Simulation summary

NbMo (P4/mmm), 3 + 3 superlattice / MACE-MPA-0 (machine-learned potential) / Voigt–Reuss–Hill shear modulus 60.89 GPa / polycrystalline Young's modulus (Hill) 168.9 GPa / Poisson's ratio (Voigt–Reuss–Hill average) 0.387 / polycrystalline longitudinal elastic wave velocity vl 5.963 km/s / polycrystalline shear wave velocity 2.563 km/s / Debye temperature ΘD from the average sound velocity 335.9 K; vs measured: Nb0.5Mo0.5 (alloy, bcc, Im-3m): Debye temperature 380 K (calorimetric)
AgInTe2 (No. 122) / GGA-PBEsol / Voigt–Reuss–Hill shear modulus 14.42 GPa / polycrystalline Young's modulus (Hill) 39.04 GPa / C11 56.30 GPa / C12 38.73 GPa / C13 38.85 GPa / C33 56.09 GPa